First-principles data

With r2SCAN meta-GGA, we obtain for langasite Ba₃Fe₃TaSi₂O₁₄ a maximum phonon frequency ω_max at the Gamma point (no NAC) of 989 cm-1, an IR intensity ratio I_max/ΣI of 21 %, an IIR of the most intense line of 4449 km/mol per formula unit, a ΣI_IR/V (all modes) of 63.03 km/mol per Å³ and a strongest IR peak wavenumber of 537 cm-1.
With a photodiode's simulation (drift-diffusion, with HSE06's gap and carriers and r2SCAN+rVV10's spectrum), we obtain for Cd₅SeS₄ (Cmc2₁) (wavelength: 850, thickness: 600, diameter: 5, bias: 1.2, gap: HSE06, bands: hse06) (remark: for evenly absorbed light, since the calculation absorbs none) a photodiode cut-off frequency of 7.06 GHz and a saturation photocurrent density of 1912.2 A/cm².
Calculations on LiZn₂GaS₄ (I-42m) with HSE06 hybrid DFT yield a calculated Eg^dir of 3.74 eV.
Calculations on Cr₈O₂₁ (P1) with r2SCAN+U yield a net magnetic moment μ of 0.00 μB per atom.
Calculations on hexagonal cadmium selenide with G0W0 with spin-orbit coupling yield a calculated VBM–CBM gap of 1.71 eV. In the lab, it shows a band gap of 1.74 eV (hexagonal).
With AMSET without the carriers' screening of phonons (r2SCAN's bands fitted to HSE06's, with spin-orbit coupling), we obtain for Zn₂GaO₂N (Cmc2₁) an n-type carrier mobility at 600 K computed with AMSET of 72 cm²/Vs, a (S²σ)_max (n-type, T = 600 K, AMSET) of 2.9 μW/(cm K²), an AMSET thermopower at n = 10¹⁹ cm⁻³ and T = 600 K of -182 μV/K, a ZT at optimal n-type doping (T = 600 K, assumed κL) of 0.15, an AMSET electron mobility along the second-best axis at 600 K of 73 cm²/Vs and a 1/τ_POP (electrons, pure crystal, 600 K) of 94.6 per ps.
Calculations on arsenic(V) sulfide (R3c) with r2SCAN meta-GGA yield a calculated Eg^dir of 2.15 eV.
With r2SCAN meta-GGA, we obtain for MgZrO3 (R3c) a bulk elastic modulus of 161 GPa.
With r2SCAN+rVV10, we obtain for InSiSe₃ (R-3) (temperature: 300) a lattice thermal conductivity along the c axis at 300 K (BTE, r2SCAN) of 1.34 W/(m K).
Calculations on RbNb₃O₆(TeO₃)₂ (Pbcm) with r2SCANh yield a volume of 14.6 Å^3/atom.
With Boltzmann equation in r2SCAN, with Al's mass set to 69.7, we obtain for BiAlO₃ (Pcca) (temperature: 300, mass of: Al, mass: 69.7) a share of κ_lat due to interband phonon tunnelling at 300 K (r2SCAN, Boltzmann equation, mass substitution on one element) of 10.89 %, a four-phonon contribution to the total scattering rate of heat-carrying phonons at 300 K with one element's mass modified (BTE, r2SCAN) of 10.8 %, a phonon mean free path at 50% cumulative lattice thermal conductivity at 300 K (BTE, r2SCAN, one element's mass changed) of 13.2 nm, a r2SCAN phonon thermal conductivity in the a direction at 300 K from Boltzmann transport theory with one element's mass artificially altered of 5.46 W/(m K), a b-axis lattice thermal conductivity at 300 K (BTE, r2SCAN) with the atomic mass of one element changed of 4.28 W/(m K) and a κph ∥ c (300 K, phonon BTE, DFT-r2SCAN, modified mass for one element) of 2.61 W/(m K).
Calculations on Ti₃Sn₇O₂₀ (Cmmm) with r2SCAN with the gap of HSE06, with independent particles yield a largest principal refractive index at 633 nm of 2.22.
With r2SCAN meta-GGA, we obtain for YSc(BO₃)₂(01-12) surface (R-3) a surface energy of 1.00 J/m^2.
Calculations on AgSnTe₂ (P4/mmm) with r2SCAN meta-GGA yield a spin polarization of the current (negative for minority spin) of 0.00 %, a lowest intraband plasma frequency over all polarization directions of 4.47 eV, a largest principal plasma frequency of 5.65 eV, a ρλ figure of merit of 15.0 10⁻¹⁶ Ω m², a resistivity–mean free path product along the most favorable axis of 12.2 10⁻¹⁶ Ω m² and a product of bulk resistivity and mean free path along the least favourable axis of 17.0 10⁻¹⁶ Ω m².
Calculations on half-Heusler TiFeSb with r2SCAN meta-GGA yield a volume of 18.0 Å^3/atom.
Calculations on BaSr₂Y₂Cu₂PtO₁₀ (C2/m) (temperature: 300, grain: 50) with r2SCAN+U yield a four-phonon scattering fraction for heat-carrying modes at 300 K from the Boltzmann transport equation with r2SCAN+U of 22.3 %, a phonon mean free path at 50% cumulative lattice thermal conductivity at 300 K (BTE, r2SCAN+U) of 2.2 nm and a ratio of polycrystalline (50 nm grains) to single-crystal lattice thermal conductivity at 300 K in r2SCAN+U of 87.3 %.
With r2SCAN meta-GGA, we obtain for AgCuZnSnTe₄ (I-4) an e-ph coupling parameter for 0.1 doped holes per atom using the r²SCAN functional of 0.26, a r2SCAN logarithmically averaged phonon energy ħω_log at a doping of 0.1 holes per atom of 7.3 meV, an anisotropic Tc at a doping of 0.1 holes per atom (r2SCAN) of 0.0 K and a r2SCAN superconducting transition temperature at a doping of 0.1 holes per atom of 0.0 K.
Calculations on CsKSe3 (Cmc21) with r2SCAN+rVV10 yield an E_f of -0.98 eV per atom.
Calculations on the (10-11) surface of TbMn6Ge6 (P6/mmm) with r2SCAN meta-GGA yield an E_vac − EF of 4.49 eV.
Calculations on Ca₇SnN₆(001) surface (Ibam) with r2SCAN meta-GGA yield a valence band maximum below the vacuum level of 2.94 eV.
Calculations on In₃GaO₆ (Ia-3) with TASK yield a calculated VBM–CBM gap of 2.78 eV.
Calculations on Hf₂TiC₃ (P-3m1) with the bands' velocities (r2SCAN, with PBEsol's spin-orbit correction) yield a Drude plasma energy at the r2SCAN level, with any correction for the spin-orbit interaction of 3.53 eV.
With r2SCAN meta-GGA, we obtain for full-Heusler Pd₂HfIn(110) surface a surface energy of 1.47 J/m^2.
With Meep, on r2SCAN, we obtain for LiSn₄Se₈ (F-43m) an extinction ratio of the wire grid at 248 nm of 43.1 dB and a wire-grid transmission for the passed polarisation at 248 nm of 38 %.
With r2SCAN meta-GGA, we obtain for C15 ZrV₂ (Fd-3m) (remark: the magnetic order is undecided) a maximum local moment m_max of 1.18 Bohr magnetons, a magnetization of 0.00 T, a magnitude of the spin polarization at the Fermi level of 0.00 % and an energy advantage of parallel spin alignment over the best alternative arrangement of -17 meV per magnetic atom.
With HSE06 hybrid DFT, we obtain for Ag₂MgSiS₄ (I-42m) a calculated Eg^dir of 2.76 eV.
With r2SCAN+rVV10, we obtain for Hf₂Ti₂C₃ (C2/m) an E_f of -0.99 eV per atom.
With Boltzmann equation in r2SCAN, we obtain for CaCdO₂ (P4/mmm) a wave-like tunneling fraction of the lattice thermal conductivity at 300 K from the Boltzmann transport equation with r2SCAN of 2.12 %, a ratio of κL in the most conductive direction to that in the least conductive at 300 K (Boltzmann transport, r²SCAN) of 1.16, a worst-direction phonon thermal conductivity kph at 300 K (Boltzmann transport, r2SCAN) of 10.81 W/(m K), a mean fractional phonon linewidth at T = 300 K from r²SCAN Boltzmann transport calculations of 4.08 % and a r2SCAN direction-averaged lattice thermal conductivity κL at 300 K of 12.0 W/(m K).
Calculations on ZnAlAsSe (Pmn21) with HSE06 hybrid DFT yield an E_f of -0.74 eV per atom.
With r2SCAN+U, we obtain for perovskite CaCrO₃ an average linear thermal expansion coefficient at 300 K from r2SCAN+U in the full quasi-harmonic approximation of 9.8 ppm/K.
With r2SCAN+D4, we obtain for cadmium chloride hydroxide (P-3m1) a calculated Eg^dir of 2.64 eV.
Calculations on Cu₂PS₄ (I-4) with r2SCAN meta-GGA yield a maximum local moment m_max of 0.19 Bohr magnetons, a magnetization of 0.07 T, a magnitude of the spin polarization at the Fermi level of 53 % and an energy advantage of parallel spin alignment over the best alternative arrangement of 7 meV per magnetic atom.